Simulation summary

Formula  Symmetry  Theory  Result
Y-Fe-Sn compound YFeSn2  P-1  r2SCAN  avg. Bader charge (Y) 1.64 e; avg. Bader charge (Fe) -0.34 e; avg. Bader charge (Sn) -0.65 e
Sc6AsO12  R-3  r2SCAN  avg. Bader charge (Sc) 2.11 e; avg. Bader charge (As) 2.88 e; avg. Bader charge (O) -1.30 e
Ca3Nd2UN6  C2/m  r2SCAN  avg. Bader charge (Ca) 1.46 e; avg. Bader charge (Nd) 1.87 e; avg. Bader charge (U) 2.44 e; avg. Bader charge (N) -1.76 e
CaLaMnFeO6  Pc  r2SCAN+U  avg. Bader charge (Ca) 1.61 e; avg. Bader charge (La) 2.16 e; avg. Bader charge (Mn) 1.99 e; avg. Bader charge (Fe) 1.93 e; avg. Bader charge (O) -1.28 e
cerium technetium silicide (CeTcSi)  Pnma  r2SCAN  avg. Bader charge (Ce) 1.15 e; avg. Bader charge (Tc) -0.74 e; avg. Bader charge (Si) -0.40 e
Ba-Al compound Ba3Al4  Immm  r2SCAN  avg. Bader charge (Ba) 1.14 e; avg. Bader charge (Al) -0.86 e
cerium zinc silicide (CeZnSi)  P-6m2  r2SCAN  avg. Bader charge (Ce) 1.46 e; avg. Bader charge (Zn) -0.47 e; avg. Bader charge (Si) -0.99 e
barium titanium selenide (Ba2TiSe5)  P2_1/c  r2SCAN+rVV10  avg. Bader charge (Ba) 1.46 e; avg. Bader charge (Ti) 1.68 e; avg. Bader charge (Se) -0.92 e
calcium zinc cobalt fluoride (CaZnCoF6)  P-31c  r2SCAN+U  avg. Bader charge (Ca) 1.71 e; avg. Bader charge (Zn) 1.51 e; avg. Bader charge (Co) 1.54 e; avg. Bader charge (F) -0.79 e
Co-Rh-Ir compound Co3Rh2Ir4  C2/m  r2SCAN  avg. Bader charge (Co) 0.43 e; avg. Bader charge (Rh) -0.04 e; avg. Bader charge (Ir) -0.30 e
cesium zinc indium iodide (CsZnInI4)  P2_1/m  r2SCAN+rVV10  avg. Bader charge (Cs) 0.84 e; avg. Bader charge (Zn) 0.79 e; avg. Bader charge (In) 0.67 e; avg. Bader charge (I) -0.58 e
Cs2UO2F4  C2/m  r2SCAN  avg. Bader charge (Cs) 0.93 e; avg. Bader charge (U) 3.14 e; avg. Bader charge (O) -0.98 e; avg. Bader charge (F) -0.76 e
Ba-Rh-Pt-In compound Ba2RhPtIn4  Amm2  r2SCAN  avg. Bader charge (Ba) 1.21 e; avg. Bader charge (Rh) -1.09 e; avg. Bader charge (Pt) -1.39 e; avg. Bader charge (In) 0.01 e
La4Te3S4  C2/m  r2SCAN+rVV10  avg. Bader charge (La) 1.87 e; avg. Bader charge (Te) -0.82 e; avg. Bader charge (S) -1.26 e
palladium gallium silicide (Pd8Ga2Si)  C2/m  r2SCAN  avg. Bader charge (Pd) -0.30 e; avg. Bader charge (Ga) 0.66 e; avg. Bader charge (Si) 1.05 e
strontium palladium indium silicide (SrPdIn2Si)  I4mm  r2SCAN  avg. Bader charge (Sr) 1.41 e; avg. Bader charge (Pd) -1.05 e; avg. Bader charge (In) 0.17 e; avg. Bader charge (Si) -0.70 e